Simulation summary

compound	symmetry	case	theory	remark	ν_res, lowest resonant scattering frequency of phonons, sharp or broad, from phase shifts [THz]
4H-SiC	P63mc	lead-for-silicon substitution, 4H polytype, Si(h) site, q = 0	r2SCAN + T-matrix	not checked against measurements	3.4